We ran PBEsol ΔSCF on HSE06 geometries on a Hf atom (bonded to 5 O at 2.07 to 2.31 Å and 1 Hf at 3.16 Å; 1.8 Å from the defect's centre; 1.6 Å into the monoclinic HfO2 from the interface) at an O vacancy (charge -1; spin moment 1 μB; 0.8 Å into the monoclinic HfO2 from the interface) in a stack of m-HfO2(001) on a-SiO2 (remark: atoms' shifts narrowly missed their lab check; one small model of the interface; the frozen core made Hf's shifts 21% too large in test molecules) and found that its initial-state part of the Hf 4f shift (relative to the mean line inside the monoclinic HfO2 without the defect) is -0.95 eV and its final-state (screening) part of the Hf 4f shift (relative to the mean line inside the monoclinic HfO2 without the defect) is -0.50 eV.